DFT results

Crystal, System, Functional, Remark, log10 of the uptake rate ratio of Cu(111) to SiO₂ at 150 °C, log10 of the uptake rate ratio of Cu(111) to SiO₂ at 250 °C, log10 of the uptake rate ratio of Cu(111) to SiO₂ at 350 °C
"pair of bare Cu(111) and, as its reference, amorphous SiO₂ with 4.1 OH/nm²", "initial uptake of bis(cyclopentadienyl)cobalt after the inhibitor acetylacetone (enol) (100 Pa; a layer with a one-molecule gap in each cell wherever it stays), precursor partial pressure 10 Pa", transition-state theory on optB88-vdW//r2SCAN+rVV10 (no better than guessing on published processes), "r2SCAN+rVV10 missed its lab check on sticking probabilities; first steps on ideal surfaces, not a film's selectivity; one patch of a glass that a learned potential made; the slab has a lower form; this approach missed its lab check on selectivity; uptake on Cu(111) is rough", 2.2, 0.6, -0.5